{"compound": "RbLaS2", "space_group": "R-3m", "system": "(11-20) surface, 8.5 Å film", "method": "PBEsol", "γ_surf [J m-2]": 0.63}
{"compound": "Ca2O2Cl3(010) surface", "space_group": "C2/m", "system": "thickness t = 10.0 Å", "method": "r2SCAN", "γ_surf [J m-2]": 0.44}
{"compound": "W4Mo2C3(010) surface", "space_group": "Cm", "system": "thickness t = 18.0 Å", "method": "r2SCAN", "γ_surf [J m-2]": 3.21}
{"compound": "PtAg3(100) surface", "space_group": "I4/mmm", "system": "thickness t = 4.0 Å", "method": "r2SCAN", "γ_surf [J m-2]": 1.23}
{"compound": "NbPtSi", "space_group": "Pnma", "system": "(010) surface, 7.6 Å film", "method": "PET-OMAD-S (machine-learned potential)", "γ_surf [J m-2]": 2.40}
{"compound": "Ca4PtAu(101) surface", "space_group": "P4/mmm", "system": "thickness t = 16.2 Å", "method": "PET-OMat-S (machine-learned potential)", "γ_surf [J m-2]": 0.40}
{"compound": "FeAlGe(001) surface", "space_group": "P4/nmm", "system": "thickness t = 10.9 Å", "method": "r2SCAN", "γ_surf [J m-2]": 1.49}
{"compound": "LaYBC2(100) surface", "space_group": "I4mm", "system": "thickness t = 9.4 Å", "method": "BEEF-vdW", "remark": "doubtful: it includes the strain energy of another functional's geometry", "γ_surf [J m-2]": 1.46}
{"compound": "Ti4C3O(11-20) surface", "space_group": "R-3m", "system": "thickness t = 7.6 Å", "method": "LDA", "remark": "doubtful: it includes the strain energy of another functional's geometry", "γ_surf [J m-2]": 3.41}
{"compound": "La2AlSi(010) surface", "space_group": "Amm2", "system": "thickness t = 9.0 Å", "method": "LDA", "remark": "doubtful: it includes the strain energy of another functional's geometry", "γ_surf [J m-2]": 1.23}
{"compound": "MoPt2Ge3(110) surface", "space_group": "Pmc21", "system": "thickness t = 10.1 Å", "method": "SOGGA", "remark": "doubtful: it includes the strain energy of another functional's geometry", "γ_surf [J m-2]": 1.84}
{"compound": "ScTe(11-20) surface", "space_group": "P63/mmc", "system": "thickness t = 6.1 Å", "method": "PBEsol", "γ_surf [J m-2]": 0.82}
{"compound": "Ti2TaSi6(001) surface", "space_group": "C222", "system": "thickness t = 6.5 Å", "method": "HSE06", "remark": "doubtful: it includes the strain energy of another functional's geometry", "γ_surf [J m-2]": 2.29}
{"compound": "Ag4Cu3(100) surface", "space_group": "I4mm", "system": "thickness t = 7.1 Å", "method": "LDA", "remark": "doubtful: it includes the strain energy of another functional's geometry", "γ_surf [J m-2]": 1.82}
{"compound": "Co2PtNi2(001) surface", "space_group": "C2/m", "system": "thickness t = 4.0 Å", "method": "EAM (force field)", "γ_surf [J m-2]": 2.53}
{"compound": "Zr4SnC2Se(11-20) surface", "space_group": "P-6m2", "system": "thickness t = 6.8 Å", "method": "HSE03", "remark": "doubtful: it includes the strain energy of another functional's geometry", "γ_surf [J m-2]": 2.07}